DFT results

ordered In0.5Al0.5P0.25As0.75 in P-4m2, +2% (110) biaxial strain, out-of-plane dimension fixed / DFT-PBEsol (remark: without LO-TO splitting) / top zone-centre optical mode 353 1/cm
W2C3 in P6_3/mmc, at the lattice parameters of W2N3 / rVV10 (remark: without LO-TO splitting) / top zone-centre optical mode 700 1/cm
InGa3N3As in Cm, +2% biaxial strain parallel to (010) / DFT-PBEsol (remark: without LO-TO splitting) / top zone-centre optical mode 570 1/cm
AuSeH in P-1 / r2SCAN+rVV10 (remark: without LO-TO splitting) / top zone-centre optical mode 4276 1/cm